DFT results

cyclo[CCH2CH2CH(O)CHCH2CH2CH] adsorbed on Rh(111); optB88-vdW//rev-vdW-DF2 (remark: the same calculation in rev-vdW-DF2 missed its lab check); formation energy referenced to gas-phase H2O, CH4 and H2 7.04 eV